* neutral complex [MoO₂F(OH)(H₂O)₂] in water, singlet with a distorted octahedral ligand arrangement: B3LYP-D4/C-PCM with no outer waters internuclear distance of the Mo–F bond 1.928 Å, bond distance between molybdenum and the oxo oxygen 1.701 Å, Mo–O(hydroxide) bond distance 1.909 Å, shortest Mo–O(aqua) bond length 2.352 Å, longest Mo–O(H2O) bond 2.382 Å
* aqueous [MoF4(H2O)2], octahedral, triplet: B3LYP-D4/C-PCM with no outer waters (remark: a structure keeps a stray imaginary mode) internuclear distance of the Mo–F bond 1.928 Å, Mo–OH₂ distance 2.147 Å
* [MoF₆]²⁻ in aqueous solution, triplet state, octahedral geometry: B3LYP-D4/C-PCM with no outer waters internuclear distance of the Mo–F bond 1.975 Å